Computed values

formula  symmetry  functional  remark  ΔE_mix vs. I4mm BaSrTi₂O₆ and I4mm BaSrHf₂O₆ [meV atom⁻¹]
BaSrHfTiO₆  F-43m  B3LYP  doubtful: it includes the strain energy of another functional's geometry  5.204